First-principles data

Calculations on a single Ru_Al defect in the first atomic layer of Al₃Sc(111) (Al/Sc termination) (Ru displaced from the lattice site after relaxation) with rev-vdW-DF2 (remark: this method missed its lab check on pure metals) yield a substitutional energy of Ru at the Al site (μ_Ru and μ_Al from the pure solids) of 0.36 eV and an impurity segregation energy, E(this site) − E(same site type 4.9 Å deep) of 0.44 eV.

With RPBE on rescaled rev-vdW-DF2 geometries, we obtain for P_Cu in Cu(110) (site depth 2.5 Å) (remark: the same calculation in rev-vdW-DF2 missed its lab check on pure metals) a formation energy of substitutional P at the Cu site relative to PH₃(g) − 3/2 H₂(g) and Cu(s) of 0.40 eV and an impurity segregation energy, E(this site) − E(same site type 3.7 Å deep) of 0.03 eV.

With RPBE on rescaled rev-vdW-DF2 geometries, we obtain for Ta in place of one Mo atom 2.4 Å below the Si-terminated hexagonal MoSi2(10-11) surface (remark: the same calculation in rev-vdW-DF2 missed its lab check on pure metals) a substitutional energy of Ta at the Mo site (μ_Ta and μ_Mo from the pure solids) of 0.32 eV and an impurity segregation energy, E(this site) − E(same site type 4.6 Å deep) of 0.21 eV.

With RPBE on rescaled rev-vdW-DF2 geometries, we obtain for O_Ni in NiSi(111) (Ni/Si-terminated, site depth 1.7 Å) (oxygen atom shifts off its nominal site on relaxing, crystal axes b < a < c) (remark: the same calculation in rev-vdW-DF2 missed its lab check on pure metals; metastable, as the impurity lies lower away from the site) a substitutional formation energy (O from H₂O(g) − H₂(g), Ni to ferromagnetic solid Ni) of 1.29 eV.

Calculations on Ru_Mo in Mo(100) (site depth 3.0 Å) with BEEF-vdW on rescaled rev-vdW-DF2 geometries (remark: the same calculation in rev-vdW-DF2 missed its lab check on pure metals) yield a substitutional energy of Ru at the Mo site (μ_Ru and μ_Mo from the pure solids) of 0.57 eV and an impurity segregation energy, E(this site) − E(same site type 4.6 Å deep) of 0.18 eV.

Calculations on one Ge dopant at a first-layer Ru lattice site of the Ru(101̄1) slab with rev-vdW-DF2 (remark: this method missed its lab check on pure metals) yield a substitutional energy of Ge at the Ru site (μ_Ge and μ_Ru from the pure solids) of -1.72 eV and an impurity segregation energy, E(this site) − E(same site type 4.4 Å deep) of -2.00 eV.

With r²SCAN+rVV10 on rescaled rev-vdW-DF2 geometries, we obtain for Ta in place of one Rh atom in the top plane of the Rh(111) surface (remark: the same calculation in rev-vdW-DF2 missed its lab check on pure metals; the slab may have a lower magnetic state) a substitutional energy of Ta at the Rh site (μ_Ta and μ_Rh from the pure solids) of -1.91 eV and an impurity segregation energy, E(this site) − E(same site type 4.3 Å deep) of 0.28 eV.

Calculations on Cl in place of one Ir atom 1.8 Å below the Ir(100) surface with RPBE on rescaled rev-vdW-DF2 geometries (remark: the same calculation in rev-vdW-DF2 missed its lab check on pure metals; the real surface reconstructs, unlike this one; metastable, as the impurity lies over 1 eV lower away from the site) yield a formation energy of substitutional Cl on the Ir site relative to HCl(g) − 1/2 H₂(g) and Ir(s) of 5.66 eV and an impurity segregation energy, E(this site) − E(same site type 3.8 Å deep) of 0.20 eV.